Computed values

Compound	Space group	Method	Result
Gd2SnI2	P-3m1	r2SCAN+rVV10	distance to the next valence band of its spin 0.00 eV
Ge1 Ni2 Se3	Imm2	hybrid DFT (HSE06)	computed band gap 0.00 eV
Ag1 Ge4 Pd2	R-3m	DFT (r2SCAN)	volume 18.3 Å³ per atom
C1 Sc2 Si2 Y2	I4/mmm	DFT (r2SCAN)	computed band gap 0.00 eV
Ga3 Ge1 La1 Pd1	I4mm	DFT (r2SCAN)	resistivity times mean free path along worst axis 44.2 ×10⁻¹⁶ Ω m²
Al1 C2 Cr4 P1	P-6m2	DFT (r2SCAN)	mean Bader basin volume (Cr) 9.8 Å³; mean Bader basin volume (Al) 14.8 Å³; mean Bader basin volume (C) 10.0 Å³; mean Bader basin volume (P) 15.3 Å³
Mn1 O5 S1	C2/c	hybrid DFT (HSE06)	computed least direct gap 2.19 eV
Ag3 Cs1 Pr2 Te5	Cmcm	r2SCAN+rVV10	band centre from the valence band top (filled shells, Te 5s) -10.93 eV; electrons per atom (filled shells, Te 5p) 4.7; band centre from the valence band top (filled shells, Te 5p) -2.30 eV
Ba2Rh2Sb	C2/c	r2SCAN+rVV10	interband ε2 (3 eV) 12; interband ε2 (5 eV) 5.7
Ca1 Ga5 Ir2	Immm	DFT (r2SCAN)	mean Bader basin volume (Ca) 14.3 Å³; mean Bader basin volume (Ir) 24.4 Å³; mean Bader basin volume (Ga) 16.0 Å³
Au1 Ca1 Fe1 P1	P4/nmm	DFT (r2SCAN)	field gradient Vzz (P) 0.64 ×10²¹ V/m²; field gradient's asymmetry (P) 0.18
CaSe2O6	P21/c	DFT (r2SCAN)	mean Bader basin volume (Ca) 12.6 Å³; mean Bader basin volume (Se) 12.1 Å³; mean Bader basin volume (O) 17.4 Å³